Calculated properties

Q: What does r²SCAN + T-matrix and Boltzmann transport give for a Ge_C center in 4H-SiC (No. 186) (4H structure, defect on C_h with net charge +2 and 2 unpaired electrons, carrier scattering not included, 1e20 defects per cm³) (remark: this method missed its lab check on dopants that give free carriers; the defect's scattering is probably a little low; leaves out scattering by the defect's spin or reorientation; rough, as its electronic state depends on the k-points; the force constants are rough; sensitive to a small gap between the defect's levels)?
A: The mean phonon-defect scattering rate at 2 THz (force-constant perturbation only) is 1.3 ns⁻¹, the mean phonon-defect scattering rate at 3 THz (force-constant perturbation only) is 7.8 ns⁻¹, the mean phonon-defect scattering rate at 4 THz (force-constant perturbation only) is 35 ns⁻¹, the mean phonon-defect scattering rate at 6 THz (force-constant perturbation only) is 190 ns⁻¹, the mean phonon-defect scattering rate at 8 THz (force-constant perturbation only) is 260 ns⁻¹ and the mean phonon-defect scattering rate at 12 THz (force-constant perturbation only) is 120 ns⁻¹.

Task: estimate the HSE06 (partly with r²SCAN force constants) + T-matrix and Boltzmann transport result for a Te_As center in ZB GaAs (q = +1, defect density 1×10²⁰ cm⁻³, without phonon-carrier scattering) (remark: the same calculation in r2SCAN missed its lab check on dopants that give free carriers; the defect's scattering is probably a little low).
Answer: mean phonon-defect scattering rate at 0.5 THz (force-constant perturbation only) 0.0033 ns⁻¹, mean phonon-defect scattering rate at 1 THz (force-constant perturbation only) 0.072 ns⁻¹, mean phonon-defect scattering rate at 1.5 THz (force-constant perturbation only) 0.84 ns⁻¹, mean phonon-defect scattering rate at 2 THz (force-constant perturbation only) 8.1 ns⁻¹, mean phonon-defect scattering rate at 3 THz (force-constant perturbation only) 9.3 ns⁻¹ and mean phonon-defect scattering rate at 4 THz (force-constant perturbation only) 1.3 ns⁻¹